formula; symmetry; functional; photon energy at which the direct absorption coefficient reaches 1 μm⁻¹ [eV]; calculated absorption onset relative to the band gap [eV]; photon energy at which the direct absorption coefficient reaches 10 μm⁻¹ [eV]; coefficient of direct absorption for 589 nm light [per μm]; photovoltaic efficiency limit of a 0.5 μm film from direct optical transitions [%]
SrSnI4; C2/m; r2SCAN+rVV10 shifted to the HSE06 gap; 3.03; 0.19; 3.52; 0.00; 4.1
KLiZrCl6 (potassium lithium zirconium chloride); P-31c; r2SCAN+rVV10 shifted to the HSE06 gap; 5.16; 0.01; 5.21; 0.00; 0.0
Na4CoRh3O8 (sodium cobalt rhodium oxide); R-3m; r2SCAN+U shifted to the HSE06 gap; 3.05; 0.02; 3.63; 0.00; 3.8
RbPuF5 (rubidium plutonium fluoride); C2/c; r2SCAN shifted to the HSE06 gap; 3.85; 0.09; 7.44; 0.00; 0.1
CsKHgO2 (cesium potassium mercury oxide); I4mm; r2SCAN shifted to the HSE06 gap; 3.93; 0.52; 4.21; 0.00; 0.1
H6O12P3Sc; R3c; r2SCAN shifted to the HSE06 gap; 7.46; 0.11; 7.54; 0.00; 0.0
Cs3ZnBr5 (cesium zinc bromide); I4/mcm; r2SCAN+rVV10 shifted to the HSE06 gap; 5.13; 0.08; 6.00; 0.00; 0.0
Al2P2Rb2S9; Pmn21; r2SCAN+rVV10 shifted to the HSE06 gap; 3.96; 0.27; 4.33; 0.00; 0.2
BaHfBr6; C2/m; r2SCAN+rVV10 shifted to the HSE06 gap; 4.30; 0.34; 4.47; 0.00; 0.0
K2NiF4-type Rb2ZnF4; I4/mmm; r2SCAN shifted to the HSE06 gap; 7.97; 1.17; 8.47; 0.00; 0.0
Cs2LiFeH6; P-3m1; r2SCAN shifted to the HSE06 gap; 4.27; 0.81; 6.41; 0.00; 0.1
O12S3Sn2; R-3; r2SCAN shifted to the HSE06 gap; 4.65; 0.00; 6.07; 0.00; 0.0
Ca2AcRuO6 (calcium actinium ruthenium oxide); Pc; r2SCAN shifted to the HSE06 gap; 2.88; 0.03; 3.08; 0.00; 5.5
C14H18O3; P1; r2SCAN+rVV10 shifted to the HSE06 gap; 5.39; 0.00; 5.55; 0.00; 0.0
FeO4Se; Pmn21; r2SCAN+U shifted to the HSE06 gap; 3.68; 0.91; 5.40; 0.00; 2.1
NaMnInCl6 (sodium manganese indium chloride); P42nm; r2SCAN+U+rVV10 shifted to the HSE06 gap; 4.25; 0.26; 4.60; 0.00; 0.0
Ti2VCl6 (titanium vanadium chloride); C2/m; r2SCAN+U+rVV10 shifted to the HSE06 gap; 2.78; 0.12; 2.84; 0.00; 5.8
C8H19NO8; P-1; r2SCAN+rVV10 shifted to the HSE06 gap; 6.55; 0.01; 6.71; 0.00; 0.0
C12H34Cl2N4O2P2Pt; P-1; r2SCAN+rVV10 shifted to the HSE06 gap; 5.51; 0.04; 5.63; 0.00; 0.0
Al2O6SiSr; C2/c; r2SCAN shifted to the HSE06 gap; 6.16; 0.48; 7.45; 0.00; 0.0
B2BaO6Pu; R-3; r2SCAN shifted to the HSE06 gap; 2.96; 0.06; 4.65; 0.00; 4.6
KSn2Br5 (potassium tin bromide); I4/mcm; r2SCAN+rVV10 shifted to the HSE06 gap; 3.24; 0.27; 3.41; 0.00; 2.4
Li4BiScO6 (lithium bismuth scandium oxide); C2; r2SCAN shifted to the HSE06 gap; 3.84; 0.20; 4.17; 0.00; 0.2
La(NO3)3; P21/c; r2SCAN+rVV10 shifted to the HSE06 gap; 5.53; 0.22; 6.47; 0.00; 0.0